First-principles data

r2SCAN on HSE06 geometries predicts that Cr on In's site in bixbyite In2O3 [Ia-3] (charge +1, spin 1, on the In site with 6 O at a mean 2.19 Å, about C2 symmetry, nucleus: In with 6 O at 2.13 to 2.26 Å, 3.33 Å from the atom with the most spin, mean of 2 alike) (remark: the sign means little, as η is near 1) has a quadrupole coupling eQVzz/h of ¹¹⁵In of 92.7 MHz.